Simulation summary

Formula	Symmetry	Theory	Result
Mg4P6ON12	I-43m	DFT-r2SCAN	average Mg Bader charge 1.74 e; average P Bader charge 3.65 e; average O Bader charge -1.74 e; average N Bader charge -2.26 e
C30H34	P-1	r2SCAN+rVV10	average C Bader charge -0.02 e; average H Bader charge 0.02 e